Simulation summary

| Compound | Symmetry | System | Functional | Lowest zone-center optical phonon frequency (negative if imaginary) [cm-1] |
|---|---|---|---|---|
| Ir$_{4}$Cd$_{4}$AlB | C2/m | with the lattice vectors of Ir$_{4}$In$_{4}$AlB | r²SCAN | 69.04 |